Task: estimate the r2SCAN meta-GGA result for the oxygen–oxygen complex (OS–OS) in 2H-MoS₂ (P6₃/mmc) (2H polytype, at the measured lattice, charge 0, D3h symmetry, local vibrational mode: the highest of 4, shared by the defect's O and O).
Answer: harmonic isotopic frequency shift on replacing ¹⁶O with ¹⁸O at both O sites of the defect -37.2 cm^-1

Task: estimate the r2SCAN meta-GGA result for the phosphorus–hydrogen complex (P_Si–Hᵢ) in zinc-blende SiC (3C polytype, charge 0, C3v symmetry, local vibrational mode: the 2nd highest of 4 found about its light atoms) (remark: the defect has a further local mode, which wasn't calculated).
Answer: change in harmonic wavenumber upon deuteration at the defect's H site -346.6 cm^-1 and ν(H)/ν(D) (harmonic, H → D at the defect) 1.333

Q: What does r2SCAN meta-GGA give for Al on Ge's site next to interstitial H in alpha-quartz GeO2 (P3121) (charge 0, C1 symmetry, local vibrational mode: the 4th highest of 6, in a phonon gap) (remark: its lab check passed, but had no case like this)?
A: The harmonic isotopic shift on replacing ¹⁶O with ¹⁸O at a site 0.98 Å from the defect's H is -22.6 cm^-1.

Q: What does r2SCAN meta-GGA give for the nitrogen–strontium complex (NO–SrHf) in ferroelectric orthorhombic HfO₂ (charge +1, at a 3-fold site of O, C1 symmetry, local vibrational mode: the only one) (remark: its lab check passed, but had no case like this; the structure may be metastable in r2SCAN)?
A: The harmonic wavenumber shift Δν for ¹⁵N-for-¹⁴N substitution at the defect's nitrogen atom is -20.6 cm^-1.

Q: What does r2SCAN meta-GGA give for Si on La's site next to Zr on La's site in hexagonal La2O3 (P-3m1) (charge +2, C1 but nearly Cs symmetry, local vibrational mode: the 2nd highest of 4 found about its light atoms) (remark: its lab check passed, but had no case like this)?
A: The isotopic shift Δν in the harmonic approximation (³⁰Si relative to ²⁸Si at the Si atom of the defect) is -11.8 cm^-1.

Task: estimate the r2SCAN meta-GGA result for the nitrogen–hydrogen complex (N_As–Hᵢ) in zinc-blende GaAs (F4̄3m) (charge 0, C3v symmetry, local vibrational mode: the 3rd highest of 4, 2-fold degenerate).
Answer: change in harmonic wavenumber upon deuteration at the defect's H site -11.7 cm^-1, ν(H)/ν(D) (harmonic, H → D at the defect) 1.027 and harmonic wavenumber shift Δν for ¹⁵N-for-¹⁴N substitution at the defect's nitrogen atom -13.4 cm^-1

Task: estimate the r2SCAN meta-GGA result for the silicon–oxygen complex (Si_Ga–Oᵢ) in β-Ga₂O₃ (C2/m) (charge -1, at a 4-fold site of Ga, C1 symmetry, local vibrational mode: the 2nd highest of 3) (remark: its lab check passed, but had no case like this; the structure may be metastable in r2SCAN).
Answer: isotopic shift Δν in the harmonic approximation (³⁰Si relative to ²⁸Si at the Si atom of the defect) -2.4 cm^-1, change in harmonic vibrational frequency upon ¹⁸O labeling of the ¹⁶O atom of the defect -6.5 cm^-1 and change in harmonic vibrational wavenumber when one ¹⁶O located 2.34 Å from the defect's oxygen is replaced by ¹⁸O -17.6 cm^-1

Q: What does r2SCAN meta-GGA give for the yttrium–hydrogen complex (Y_Ca–Hᵢ) in fluorite CaF₂ (charge 0, C4v symmetry, local vibrational mode: the 2nd highest of 3, 2-fold degenerate)?
A: The change in harmonic wavenumber upon deuteration at the defect's H site is -278.7 cm^-1 and the ν(H)/ν(D) (harmonic, H → D at the defect) is 1.379.

Task: estimate the r2SCAN meta-GGA result for the oxygen–oxygen complex (Oᵢ–Oᵢ) in zinc-blende Si₀.₅Ge₀.₅ (an ordered alloy, charge 0, Cs symmetry, local vibrational mode: the 2nd highest of 7, mainly a stretch of Si-O).
Answer: harmonic isotopic frequency shift on replacing ¹⁶O with ¹⁸O at both O sites of the defect -40.5 cm^-1 and harmonic frequency shift on substituting ³⁰Si for ²⁸Si at a neighboring site 1.61 Å from the defect O atom -7.7 cm^-1

Task: estimate the r2SCAN meta-GGA result for oxygen-site nitrogen (NO) in C-type Y₂O₃ (charge +4, C1 symmetry, local vibrational mode: the 2nd highest of 3, an asymmetric O-N-O stretch) (remark: its lab check passed, but had no case like this).
Answer: harmonic wavenumber shift Δν for ¹⁵N-for-¹⁴N substitution at the defect's nitrogen atom -18.8 cm^-1

Task: estimate the r2SCAN meta-GGA result for N on Ge's site next to Si on Ge's site in diamond-cubic Ge (Fd-3m) (at the measured lattice, charge -1, Cs symmetry, local vibrational mode: the 4th highest of 5).
Answer: isotopic shift Δν in the harmonic approximation (³⁰Si relative to ²⁸Si at the Si atom of the defect) -6.2 cm^-1 and harmonic wavenumber shift Δν for ¹⁵N-for-¹⁴N substitution at the defect's nitrogen atom -1.8 cm^-1

Q: What does r2SCAN meta-GGA give for Mg on Hf's site next to N on O's site in HfZrO4 (Pc) (polar orthorhombic phase, Hf and Zr in alternate (001) planes, charge +3, at a 3-fold site of O, C1 symmetry, local vibrational mode: the 3rd highest of 3) (remark: its lab check passed, but had no case like this)?
A: The harmonic wavenumber shift Δν for ¹⁵N-for-¹⁴N substitution at the defect's nitrogen atom is -5.0 cm^-1.

Q: What does r2SCAN meta-GGA give for the lanthanum–silicon complex (LaZr–SiZr) in monoclinic ZrO₂ (P2₁/c) (charge -1, C1 symmetry, local vibrational mode: the 3rd highest of 3) (remark: its lab check passed, but had no case like this; may lie within the host's longitudinal optical band)?
A: The isotopic shift Δν in the harmonic approximation (³⁰Si relative to ²⁸Si at the Si atom of the defect) is -7.8 cm^-1.

Task: estimate the r2SCAN meta-GGA result for the iron–lithium complex (Fe_Ga–Liᵢ) in wurtzite GaN (charge 0, Cs symmetry, local vibrational mode: the highest of 6).
Answer: isotope shift Δω of the harmonic mode frequency for the ⁶Li defect relative to the ⁷Li defect 30.9 cm^-1